ordered Cd0.5Zn0.5Te (No. 8), dysprosium substituting for cadmium (DyCd), on the 2a site, fractional coordinates 0, 0, 0; DFT-HSE06 (remark: 4f levels left out); (0/+) thermodynamic transition level above the valence band edge: 1.82 eV; (0/+) thermodynamic transition level below the conduction band edge: 0.01 eV
Ba3Cu2O5(112) slab (No. 71), outermost layer half a plane of BaO, subsurface Cu; DFT-r2SCAN; outward displacement of the outermost O atoms relative to the slab centre: -0.18 Å; outward displacement of the outermost Ba atoms relative to the slab centre: -0.10 Å